DFT results

AgCs₂NbS₄ (Fddd, no. 70)
functional: a photovoltaic cell's simulation (drift-diffusion, with HSE06's gap and AMSET on r²SCAN's bands)
power conversion efficiency under 520 nm laser illumination: 0.00 %

NaNbS₆ (Cc, no. 9)
functional: a photovoltaic cell's simulation (drift-diffusion, with HSE06's gap and AMSET on r²SCAN's bands)
power conversion efficiency under 520 nm laser illumination: 0.00 %

AsLaP₄ (P2₁/m, no. 11)
functional: a photovoltaic cell's simulation (drift-diffusion, with HSE06's gap and AMSET on r²SCAN's bands)
power conversion efficiency under 520 nm laser illumination: 4.79 %
J–V curve fill factor at a laser wavelength of 520 nm: 56 %
short-circuit current per unit incident power under 520 nm laser illumination: 402 mA/W
open-circuit photovoltage under laser excitation at 520 nm: 0.21 V

Cu2ZnSiS4 (Pmn21)
functional: a photovoltaic cell's simulation (drift-diffusion, with HSE06's gap and AMSET on r²SCAN's bands)
power conversion efficiency under 520 nm laser illumination: 0.00 %